Calculations on randomly placed interstitial H atoms in NiSi in Pnma (12.0 per 100 lattice sites) with PBEsol yield a root-mean-square displacement of atoms from their ideal lattice positions of 0.07 Å, a largest principal strain against the perfect crystal at equal volume (in any cell, uncertain by up to 2 points) of 1.2 %, an average CN (interstitial–Si) of 2 and an average CN (interstitial–Ni) of 3. With scalar-relativistic CCSD(T), we obtain for the helium–beryllium neutral-atom pair in isolation (spin-polarized (unrestricted), lowest state found) (remark: unlike r2SCAN's) a number of unpaired electrons (n_α − n_β) at r = 0.125 Å of 0.00, a number of unpaired electrons (n_α − n_β) at r = 0.6 Å of 0.00, a number of unpaired electrons (n_α − n_β) at r = 0.7 Å of 0.00, a number of unpaired electrons (n_α − n_β) at r = 0.8 Å of 0.00 and a number of unpaired electrons (n_α − n_β) at r = 0.9 Å of 0.00. Calculations on the reaction O-H* + APTES → O-Si(OEt)2(C3H8N)* + EtOH (APTES = (3-aminopropyl)triethoxysilane) on a-HfO2 slab with 6.7 surface OH per nm² (simulation cell cross-section 1.19 nm²) with r2SCAN+rVV10 (remark: this method missed its lab check on barriers; one patch of a glass that a learned potential made) yield a reaction barrier from the adsorbed state of 0.99 eV and an E_TS relative to the separated reactants of -1.10 eV. With r²SCAN, we obtain for an O atom (bonded to 2 In, 1 Ga and 1 Zn; 3.45 Å from the defect) at interstitial H (charge +1; as a hydroxyl; nearest metals Ga at 2.3 Å, Ga at 2.3 Å, Zn at 2.7 Å, In at 2.8 Å and Zn at 3.0 Å) in amorphous In-Ga-Zn-O (In:Ga:Zn = 2:1:2) (remark: not checked against measurements; a learned potential made the glass; without the cell's charged background, about 0.2 eV higher per unit of positive charge; with the core hole its sign may differ) an O 1s XPS binding energy shift (initial-state approximation) referenced to the mean of all O sites in the defect-free film of 0.05 eV and an initial-state ΔBE(O 1s) vs. the same atom without the defect of -0.01 eV. With rev-vdW-DF2, we obtain for AlFI3 on Al/Rh-terminated RhAl(110) (remark: an adsorbate has partly split; some starts fell apart, so it may be short-lived) a shortest Al-Rh distance (adsorbate Al, surface Rh) of 2.51 Å, a shortest Al(adsorbate)–Al(surface) bond length of 2.80 Å, a shortest F-Al distance (adsorbate F, surface Al) of 1.98 Å, a shortest I-Rh distance (adsorbate I, surface Rh) of 2.75 Å, a shortest I-Al distance (adsorbate I, surface Al) of 2.93 Å and an Al–F bond length in the adsorbate of 1.80 Å. Calculations on the bond scission of adsorbed Al(CH3)3Br that gives Al(CH3)3* and Br* on tungsten (110) with harmonic transition-state theory on r2SCAN+rVV10//rev-vdW-DF2 (remark: the same calculation in rev-vdW-DF2 missed its lab check on barriers; no saddle, as the path falls straight to the products; further bonds break past the saddle) yield a log10 of the site-normalized backward rate constant in s⁻¹ at unit coverages, 300 °C of 11.7. With HSE06 on r2SCAN+rVV10 geometries, we obtain for Na substituting for Ba at the 180° domain wall on (100) in tetragonal BaTiO3 (under SrTiO3 epitaxial constraint on a and b, charge state -1, defect at (0, 0, 0) in paraelectric-cell coordinates, wall area per defect 65 Å², wall advancing as a flat plane) (remark: not checked against measurements; the defect partly reverses its neighbours; uncorrected for its images' field, which can attract the wall; may not be converged with the cell's length) a barrier to the wall stepping through the defect in the more favorable direction of 0.446 eV, an activation energy for the domain wall to step through the defect (harder direction) of 0.496 eV, a highest overall energy barrier for domain-wall motion past the defect in the easier direction of 0.498 eV and an E_a for domain-wall motion past the defect (overall, hard direction) of 0.498 eV. Calculations on a surface C atom (bonded to 3 H, and to O of the adsorbate; 1.4 Å above the adsorbate-free surface's top heavy atom) beside reacted O3 (turned into CH3O3 (with CH3 from the slab, on Si)) on (101) surface of α-cristobalite SiO2 with Si-CH3 groups at a coverage of 4.9 nm⁻² (at a coverage of 0.61/nm²) with HSE06 ΔSCF on r2SCAN+rVV10 geometries (remark: its lab check passed, but had no case like this; other products may be lower) yield a C 1s core ionization energy (relative to the vacuum level of the surface with no adsorbate, calibrated using one experimental peak) of 291.75 eV. Calculations on (Mg, W) co-doped SrTiO3 perovskite (1 Mg and 1 W on Ti sites per 4 f.u.) (most stable of the configurations tested, unstressed P-1 structure) with HSE06 on r2SCAN+rVV10 geometries (remark: not checked against measurements; its symmetry isn't settled) yield a theoretical E_gap of 3.69 eV. Calculations on the reaction Al-O + H2S → Al-SH + H-O of one molecule with one Al-O bond in glassy Al2O3 (single site chosen for a low-energy TS and product: bond length 1.88 Å, Al under attack bound to 5 O, departing O bound to 3 Al with angles of 94° and 131° to that bond) with PBE0-D3(BJ) on r2SCAN+rVV10 geometries (remark: a learned potential made the glass) yield a theoretical Γ-point band gap of the cell before the molecule is introduced of 6.23 eV and a theoretical zone-centre energy gap of the cell before the neighbouring molecule reacts of 6.26 eV. With one-shot HSE06 on r2SCAN+rVV10 orbitals and geometries, we obtain for a (-201)-oriented freestanding β-Ga2O3 (C2/m) film 6 cation layers thick (hkl for a 12.2 × 3.0 × 5.8 Å cell, adsorbate-free, in-plane cell optimized, areas quoted as cleaved) (remark: not checked against measurements; the k-mesh can miss a band edge) an ionisation energy (mean of both faces) of 8.83 eV, an electron affinity χ (two-surface average) of 4.79 eV and a theoretical E_gap (counting any surface states) of 4.03 eV. With HSE06 on r2SCAN geometries, we obtain for an O atom (bonded to 2 In and 1 Zn; to 3 In and 1 Zn without the defect; 3.19 Å from the defect) at an O vacancy (charge 0; the missing O was bonded to 3 In and 1 Zn; nearest metals In at 1.7 Å, Zn at 1.8 Å, In at 2.2 Å, In at 3.0 Å and In at 3.3 Å) in amorphous In-Zn oxide (In:Zn = 2:1) (remark: such values missed their lab check; a learned potential made the glass; it may ionize in a larger cell) a ¹⁷O NMR quadrupolar coupling parameter C_Q of -1.51 MHz. Calculations on gas-phase dissociative attachment (e + GeCl(OH)3 → OH + GeCl(OH)2⁻) with B2GP-PLYP-D3(BJ)//ωB97X-D3(BJ) (remark: not checked against measurements) yield a minimum energy thermochemically required for the reaction at 0 K of 1.31 eV. With r²SCAN, we obtain for a Ga atom (bonded to 5 O; 2.04 Å from the defect) at an O vacancy (charge +2; the missing O was bonded to 3 In and 1 Ga; nearest metals Ga at 2.0 Å, In at 2.3 Å, In at 2.5 Å, In at 2.7 Å and In at 3.3 Å) in In-Ga-O in the amorphous phase (In:Ga at. ratio 1:1) (remark: such values missed their lab check; a learned potential made the glass) a NQCC C_Q for Ga-71 of -23.6 MHz and an EFG tensor asymmetry of 0.08. With ωB97X-D3(BJ), we obtain for gaseous SiMe3(SMe)⁺ (doublet, cation of: (methanethiolato)trimethylsilane) an E_ZPE of 4.091 eV. With LDA, we obtain for r-TiO2 (rutile phase) (coherent (001) epilayer on SnO2, I-4 symmetry, axes referred to the ideal rutile cell, a ≤ b) (remark: the same calculation in r2SCAN+rVV10 missed its lab check; r2SCAN+rVV10 missed a lab check of how strain shifts anatase's soft mode; undoped rutile TiO2 comes out much too soft) a frequency of the soft mode polarized along a of 123 1/cm, a frequency of the soft mode polarized along b of 123 1/cm, a soft-mode frequency along the c axis of 151 1/cm, a soft-mode fraction of the ionic dielectric tensor component ε_ion,aa of 0.49, a fraction of the b-axis ionic permittivity due to the soft mode of 0.49 and a soft-mode share of the c-axis lattice permittivity of 0.89. With PBE0-D3(BJ)//ωB97X-D3(BJ), we obtain for the gas-phase ion-pair formation e⁻ + BMe2I → BMeI⁺ + CH3⁻ + e⁻ (remark: not checked against measurements) a minimum energy thermochemically required for the reaction at 0 K of 10.99 eV. Calculations on the Cl⁻ + IrClBr⁺ ion-pair channel of gas-phase IrCl2Br under electron impact with r2SCAN-D4//ωB97X-D3(BJ) (remark: not checked against measurements; a ground state's spin is unsure) yield a minimum energy thermochemically required for the reaction at 0 K of 8.75 eV. With PBE0-D3(BJ), we obtain for the gas-phase reaction WO2Cl2 + H2O → WO2Cl(OH) + HCl (remark: not checked against measurements; the barrier from the reactants' complex may be much higher) a one-step activation enthalpy at 298 K relative to the separated reactants of 37.1 kJ/mol and an activation entropy ΔS‡ at 298 K and 1 bar, elementary step, referenced to the isolated reactants of -142 J/(mol K). With harmonic transition-state theory on r2SCAN+rVV10//rev-vdW-DF2, we obtain for Ta(CH3)3Cl2(a) + H(a) → Ta(CH3)2Cl2(a) + CH4(a) on an ε-TaN(10-11) slab terminated by N atoms (remark: the same calculation in rev-vdW-DF2 missed its lab check on barriers; a lower path, on which other bonds change too, may exist; a much lower path may exist) a log10 of the site-normalized forward rate constant in s⁻¹ at unit coverages, 200 °C of -6.2, a log10 of the site-normalized forward rate constant in s⁻¹ at unit coverages, 300 °C of -2.9, a log10 of the site-normalized forward rate constant in s⁻¹ at unit coverages, 400 °C of -0.5 and a log10 of the site-normalized backward rate constant in s⁻¹ at unit coverages, 300 °C of -5.9. Calculations on the gas-phase ion-pair formation e⁻ + BBr3(py) → BBr2(py)⁺ + Br⁻ + e⁻ (py: pyridine) with PBE0-D3(BJ)//ωB97X-D3(BJ) (remark: not checked against measurements) yield a minimum energy thermochemically required for the reaction at 0 K of 5.79 eV. With r2SCAN+rVV10, we obtain for 1,2,4-triazole adsorbed on Mo(110), with half a layer of O in threefold hollows (2×1) (molecular adsorbate, areal density 0.89 nm⁻²) a shortest adsorbate–surface N–Mo distance of 2.27 Å, a length of the shortest N-H···O H-bond, measured from the adsorbate H atom to the acceptor of 1.95 Å, a largest C-N bond length change, adsorbed minus free molecule of -0.019 Å, a largest N-H bond length change, adsorbed minus free molecule of 0.017 Å and a largest N-N bond length change, adsorbed minus free molecule of 0.010 Å. With one-shot HSE06 on r2SCAN+rVV10 orbitals and geometries, we obtain for a free-standing (110) slab of cubic (Fm-3m) ZrO2 with 5 cation layers (bare slab, symmetry preserved) (remark: not checked against measurements; keeps its phase only while its symmetry is held; the k-mesh can miss a band edge) an ionisation energy (mean of both faces) of 5.71 eV, an electron affinity χ (two-surface average) of 1.31 eV and a theoretical E_gap (counting any surface states) of 4.40 eV. With HSE06, we obtain for near-interface C_O with added H in a-SiO2/a-InGaZnO4 (model 2) (1.7 Å deep in a-SiO2, measured from interface 1) (remark: one site in one model; the passivant doesn't stay bonded at the defect; includes a wider rearrangement of the stack; an unsure charge correction; not checked against measurements) an E_B, positive when bound, relative to interstitial H 5.0 Å deep in amorphous SiO2, E_F = E_VBM of amorphous InGaZnO4 of 1.40 eV. With r²SCAN, we obtain for Co at the Ir/SiO2 coincidence phase boundary, (111) plane of Ir against the O-terminated (0001) plane of α-quartz SiO2 (substitutional on Ir (1.0 Å from the interface plane, one solute per 0.83 nm²), 13:4 commensurate cells, misorientation 13.9°, SiO2 strains -0.4% and -0.4%) (remark: not checked against measurements; an idealized interface, with no sites tried inside the SiO2; the partner has distorted) an energy of the segregated solute minus that of the solute on a substitutional site in bulk Ir of -0.48 eV. Calculations on LuSi (lutetium monosilicide) in Cmcm, orthorhombic (r2SCAN-relaxed structure, c < a < b) with LAK yield a specific Sharvin conductance, (001) plane of 0.764 ×10¹⁵ S/m², a specific Sharvin conductance, (100) plane of 0.231 ×10¹⁵ S/m², a specific Sharvin conductance, (010) plane of 0.304 ×10¹⁵ S/m², a specific Sharvin conductance, (110) plane of 0.247 ×10¹⁵ S/m², a specific Sharvin conductance, (101) plane of 0.590 ×10¹⁵ S/m² and a specific Sharvin conductance, (011) plane of 0.722 ×10¹⁵ S/m². Calculations on an O atom (bonded to 4 Zn; 2.74 Å from the defect) at an O vacancy holding two H (charge +2; as one H on metal and a hydroxyl; the missing O was bonded to 2 In and 1 Ga; nearest metals Ga at 1.8 Å, In at 2.4 Å, Zn at 2.9 Å, In at 3.0 Å and In at 3.7 Å) in melt-quenched amorphous InGaZnO4 (quench rate 270 K/ps) with r²SCAN (remark: such values missed their lab check; a learned potential made the glass) yield a ¹⁷O NMR quadrupolar coupling parameter C_Q of -1.94 MHz and an EFG tensor asymmetry of 0.76. With r2SCAN on HSE06 geometries, we obtain for Sc on In's site in bixbyite In2O3 in Ia-3 (charge +1, spin 1/2, on the In site with 6 O at a mean 2.19 Å, about C1 symmetry) a total spin population on the In atoms of -0.03 electrons, a total spin population on the O atoms of 1.04 electrons and a total spin population on the Sc atoms of -0.01 electrons. Calculations on the gas-phase oxidative addition Ir(Me-amd)(CO)2 + SiH4 → IrH(Me-amd)(SiH3)(CO)2 (Me-amd: N,N'-dimethylacetamidinate) with ωB97X-D3(BJ) yield an activation entropy at 298 K and 1 bar relative to the separated reactants on the singlet surface of -158.1 J/(mol K) and a zero-point energy correction to the activation enthalpy from separated reactants (singlet pathway) of 4.7 kJ/mol. Calculations on the silicon–potassium neutral-atom pair in isolation (lowest-energy electronic state found) with scalar-relativistic r2SCAN yield a HOMO energy at 1.6 Å of -2.94 eV, a HOMO energy at 1.8 Å of -2.87 eV, a HOMO energy at 2 Å of -2.79 eV, a HOMO energy at 2.2 Å of -3.12 eV, a HOMO energy at 2.4 Å of -3.33 eV and a HOMO energy at 2.6 Å of -3.47 eV. Calculations on a Cl atom (bonded to Si) of intact adsorbed SiHCl3 on bare (110) face of RuAl (at a coverage of 1.00/nm²) with r2SCAN on r2SCAN+rVV10 geometries (remark: at best metastable, as a reacted form is lower; the hole is probably overscreened in this small cell; a charge-transfer final state, so the main line may lie higher) yield a Bader charge of Cl with the core hole (hole charge included) of -0.10 e and a Bader electrons gained by the adsorbate upon core-hole creation (overestimates the charge transfer) of 0.67. With HSE06, we obtain for an Al atom (bonded to 3 O at 1.78 to 1.82 Å and 1 Al at 2.58 Å; 1.8 Å from the defect's centre; 1.9 Å into the amorphous Al2O3 from the interface at the Ga face (0001) of GaN) at an O vacancy (charge 0; 2.7 Å into the amorphous Al2O3 from the interface at the Ga face (0001) of GaN) in a stack of Al2O3 on GaN(0001) (remark: one small model of the interface; the glass has partly ordered) an IAO-derived net atomic charge q(Al) in the ground state of 0.94 e.